Computed values

[HSE06] BaBiHMg (#156), (11-20) surface plane, 12.0 Å thick: calculated band gap E_g = 1.8 eV
[vdW-DF-cx] manganese metal (Mn) (#166): calculated band gap E_g = 0.0 eV [measured: Mn (β, P4132): band gap = 0 eV (metallic, no gap)]